Q: What does DFT (PBEsol) give for an isolated cobalt adatom on the (111) surface of platinum subjected to 3% tensile biaxial strain?
A: The distance to the closest Pt atom at the energetically most favorable site is 2.32 Å, the height above the topmost atom of the clean surface at the most stable adsorption site is 1.42 Å, the q$_{Bader}$ at the most stable adsorption site is 0.48 e, the absolute Hirshfeld spin moment of the adatom at its most stable site is 2.10 μ_B and the relative energy of the hcp site with respect to the fcc site is 0.043 eV.